Calculated properties

Formula, Symmetry, Case, Theory, Remark, Result
VFe4Rh, Cmmm, -, r2SCAN + spin-orbit coupling, -, MAE/V 0.096 MJ/m³; magnetic anisotropy ΔE 0.0090 meV per magnetic atom; magnetocrystalline anisotropy field μ₀H_A 0.16 T; magnetic hardness parameter 0.24; upper limit of the energy product 170 kJ/m³
rhombohedral ordered Hg0.5Cd0.5O, R-3m, "mercury self-interstitial, chemical potential limit: equilibrium with host decomposition phases", r2SCAN with HSE06 band edges, further charges may be stable, ΔHf (EF = E_VBM + Eg/2) 2.17 eV
triclinic Ge2B2O5, P1, -, r2SCAN, -, "RMS atomic displacement (O, a axis, 298 K) 0.100 angstrom; rms displacement u_rms of O along [010] at T = 298 K 0.101 angstrom; r.m.s. amplitude of thermal vibration of O along the c-axis at T = 298 K 0.083 angstrom"
monoclinic AuNb2Ta6, C2/m, 197Au nuclear gamma resonance (NGR) spectrum, r2SCAN, -, ΔEQ(Au) 0.42 mm/s; electric field gradient Vzz at Au 3.94 ×10²¹ V/m²; η of the EFG at Au 0.01
orthorhombic FeCoSr2O6, Cmmm, -, r2SCAN, -, Curie transition temperature 591 K; mean-field estimate of the ordering temperature 1020 K; paramagnetic Curie–Weiss temperature 1010 K
hexagonal AuTi6As2, P-62m, -, r2SCAN, -, electric field gradient Vzz at Au 22.3 ×10²¹ V/m²; η of the EFG at Au 0.00; Au NQCC (absolute value) 295 MHz; maximum gold nuclear quadrupole resonance (NQR) frequency 147 MHz
tetragonal MnMgAs, P4/nmm, -, r2SCAN + spin-orbit coupling, -, MAE/V 0.015 MJ/m³; magnetic anisotropy ΔE 0.0050 meV per magnetic atom
orthorhombic PdLaCa2, Cmcm, -, r2SCAN, -, energy above the ground-state hull 30 meV atom⁻¹; cohesive energy Ec 3.45 eV/atom; D(EF) 0.80 per eV per atom; bare linear specific-heat coefficient γb 7.56 mJ/(mol K²)
CuMgP4O12, C2/c, at 300 K, r2SCAN, -, lattice thermal conductivity along the a axis within a single 100 nm grain 1.9 W/(m·K); κL ∥ b (within one 100 nm grain) 2.0 W/(m·K); lattice thermal conductivity κL of an individual 100 nm crystallite along the c axis 2.0 W/(m·K)
trigonal Ir2AgO6, P-31m, 193Ir nuclear gamma resonance (NGR) spectrum, r2SCAN, -, ΔEQ(Ir) -0.75 mm/s; electric field gradient Vzz at Ir -4.27 ×10²¹ V/m²; η of the EFG at Ir 0.92
hexagonal Pt2LaB, P6222, -, r2SCAN, -, η of the EFG at La 0.21; electric field gradient Vzz at Pt 27.0 ×10²¹ V/m²; η of the EFG at Pt 0.57
triclinic C20H16N2O2, P-1, -, r2SCAN+rVV10 shifted to the HSE06 gap, -, V-number 7.2
Ca2Au6Ga, P-3m1, -, r2SCAN, -, electric field gradient Vzz at Au -11.4 ×10²¹ V/m²; η of the EFG at Au 0.44
tetragonal hafnium silicon selenide (HfSiSe), P4/nmm, -, HSE06 + spin-orbit coupling, -, undoped electrical conductivity over relaxation time along the c axis at room temperature 35 ×10¹⁸ per Ω m s
monoclinic La2Ca2N3, C2/m, -, r2SCAN, -, nearest-neighbour bond length d(La–N) 2.43 angstrom; nearest-neighbour bond length d(Ca–N) 2.48 angstrom
zinc-blende InP, F-43m, "neutral In vacancy, In-rich", r2SCAN+rVV10, ends as P on In's site beside a vacancy of P, formation energy 3.99 eV
PbBrF (001) (P4/nmm)/BN (0001) (P63/mmc) heterojunction, -, -, r2SCAN+rVV10 with HSE06 band edges, this method missed its lab check, Ec(film) - Ec(substrate) -3.15 eV
tetragonal IrNiYGe2, I-4m2, 193Ir nuclear gamma resonance (NGR) spectrum, r2SCAN, -, ΔEQ(Ir) -1.56 mm/s; electric field gradient Vzz at Ir -10.1 ×10²¹ V/m²; η of the EFG at Ir 0.00
monazite-type lanthanum orthovanadate, -, vanadium antisite on the lanthanum site, r2SCAN with HSE06 band edges, -, "ZPL (h⁺ capture at q = 0) 2.59 eV; structural relaxation energy after a defect of charge 0 captures a hole 1.05 eV; mean phonon energy of the q → q + 1 hole-capture transition with q = 0 68 meV; HR factor S, lower limit (h⁺ capture, charge state 0) 15.5; classical barrier height Eb for nonradiative h⁺ capture at q = 0 0.56 eV; emission peak energy for radiative hole capture in charge state 0 1.54 eV"
Sr3Ge2B6O16, P-1, "Ge on B's site, site 2i at 0.27 0.74 0.3, in the growth that favours it most", r2SCAN with HSE06 band edges, -, ΔHf (EF = E_VBM + Eg/2) 0.82 eV
monoclinic IrLa4Te2Se, P2/m, 193Ir nuclear gamma resonance (NGR) spectrum, r2SCAN+rVV10, -, ΔEQ(Ir) -6.82 mm/s; electric field gradient Vzz at Ir -43.9 ×10²¹ V/m²; η of the EFG at Ir 0.21
PbF2 (111) (Fm-3m)/BaBr2 (001) (Pnma) heterojunction, -, -, r2SCAN+rVV10 with HSE06 band edges, this method missed its lab check, Ec(film) - Ec(substrate) -0.67 eV
LaRhPdSb2, P4/nmm, -, r2SCAN, -, elastic constant C44 17.1 GPa
triclinic WSrON2, P1, -, HSE06 + spin-orbit coupling, -, "Seebeck coefficient S (undoped, DOS scattering, 600 K) -730 uV/K"